Computed values

crystal  space group  system  theory  result
monoclinic Sr2SnI6  C2/m  -1.5% biaxial strain in the (001) plane  LDA  lowest q = 0 optical phonon frequency ν_opt (minus sign if imaginary) 15.32 cm^-1
monoclinic Ca3Sn2PbSe6  C2/m  -  SevenNet-0 (machine-learned potential)  lowest q = 0 optical phonon frequency ν_opt (minus sign if imaginary) 23.34 cm^-1
Pt5Li  P4/mmm  -  r²SCAN  lowest q = 0 optical phonon frequency ν_opt (minus sign if imaginary) 41.44 cm^-1
2H-zinc sulphide  -  -  PET-OMat-S+D3(BJ) (machine-learned potential)  lowest q = 0 optical phonon frequency ν_opt (minus sign if imaginary) 69.36 cm^-1
trigonal MgPbSnS3  P3m1  -  PET-OMat-S (machine-learned potential)  lowest q = 0 optical phonon frequency ν_opt (minus sign if imaginary) 49.40 cm^-1
orthorhombic MgHg2Zn2S5  Imm2  -  HSE06  lowest q = 0 optical phonon frequency ν_opt (minus sign if imaginary) 23.29 cm^-1
trigonal CdHg5Te6  P3m1  -  BEEF-vdW  lowest q = 0 optical phonon frequency ν_opt (minus sign if imaginary) 13.29 cm^-1
cubic SrSc2Se4  Fd-3m  -  PBEsol  lowest q = 0 optical phonon frequency ν_opt (minus sign if imaginary) 53.02 cm^-1; average high-frequency dielectric constant 6.843; long-wavelength refractive index n_∞ averaged over polarisation directions 2.616; birefringence Δn (n_e − n_o) 0.000
tetragonal Ni2Cu2Al  I4/mmm  +2% biaxial strain in the (001) plane  PBEsol  lowest q = 0 optical phonon frequency ν_opt (minus sign if imaginary) 164.5 cm^-1
rhombohedral Pd2CuSn4  R-3m  at 4 GPa  PBEsol  lowest q = 0 optical phonon frequency ν_opt (minus sign if imaginary) 58.19 cm^-1
tetragonal Ti2CoH2  I4/mmm  -  PBEsol  lowest q = 0 optical phonon frequency ν_opt (minus sign if imaginary) 193.4 cm^-1
La2Mn2O3Te2  Immm  -  HSE06  lowest q = 0 optical phonon frequency ν_opt (minus sign if imaginary) 61.40 cm^-1
rhombohedral BaCa3Ge8  R32  -  r²SCAN  lowest q = 0 optical phonon frequency ν_opt (minus sign if imaginary) -40.86 cm^-1
cubic Ba2ZrSnO6  Fm-3m  at 4 GPa  PBEsol  lowest q = 0 optical phonon frequency ν_opt (minus sign if imaginary) 50.10 cm^-1; mean κ_lat (T = 300 K) 7.316 W/m·K; average lattice thermal conductivity of the isotopically pure crystal at 300 K 7.400 W/m·K
trigonal Li2Nb2Se3S  P3m1  +3% uniaxial strain along [11-20]  HSE06  lowest q = 0 optical phonon frequency ν_opt (minus sign if imaginary) 46.42 cm^-1
tetragonal Pd2PtAl  P4/mmm  -  HSE06  lowest q = 0 optical phonon frequency ν_opt (minus sign if imaginary) 100.4 cm^-1